* TlGaTe<sub>2</sub> [I4/mcm, tetragonal], temperature: 600, bands: hse06, carriers: electrons, doping: 19: perturbation theory (r2SCAN) high-frequency dielectric constant used as input to AMSET 11.1
* Rb<sub>2</sub>Na<sub>2</sub>Sn<sub>2</sub>Sb<sub>2</sub>BrCl [P-3m1, trigonal]: perturbation theory (r2SCAN) high-frequency dielectric constant used as input to AMSET 7.0
* Si<sub>2</sub>Te<sub>3</sub> [C2, monoclinic], temperature: 600, bands: hse06, carriers: electrons, doping: 19: perturbation theory (r2SCAN) high-frequency dielectric constant used as input to AMSET 8.0
* Rb4NbInP4 [I222], temperature: 900, bands: hse06, carriers: holes, doping: 19: perturbation theory (r2SCAN) high-frequency dielectric constant used as input to AMSET 5.2
* AgMg<sub>2</sub>InSe<sub>4</sub> [Cm, monoclinic]: perturbation theory (r2SCAN) high-frequency dielectric constant used as input to AMSET 5.9
* Na2InAlSn4 [Cc], temperature: 900, bands: hse06, carriers: electrons, doping: 19: perturbation theory (r2SCAN) high-frequency dielectric constant used as input to AMSET 19.9
* ordered Mg<sub>0.5</sub>Zn<sub>0.5</sub>Sb<sub>2</sub> [F222, orthorhombic], temperature: 600, bands: hse06, carriers: holes, doping: 19: perturbation theory (r2SCAN) high-frequency dielectric constant used as input to AMSET 18.1
* half-Heusler VCoSn, temperature: 300, bands: hse06, carriers: holes, doping: 19: perturbation theory (r2SCAN) high-frequency dielectric constant used as input to AMSET 27.5
* ordered CdSe<sub>1.5</sub>S<sub>0.5</sub> [Pc, monoclinic]: perturbation theory (r2SCAN) high-frequency dielectric constant used as input to AMSET 8.3
* Ge<sub>4</sub>SbTe<sub>4</sub> [P3m1, trigonal], temperature: 300, bands: hse06, carriers: electrons, doping: 19: perturbation theory (r2SCAN) high-frequency dielectric constant used as input to AMSET 41.2
* hexagonal antiperovskite Ba<sub>3</sub>BiN: perturbation theory (r2SCAN) high-frequency dielectric constant used as input to AMSET 9.7
* CsGaSb3As [Pnma, #62], temperature: 600, bands: hse06, carriers: electrons, doping: 19: perturbation theory (r2SCAN) high-frequency dielectric constant used as input to AMSET 10.6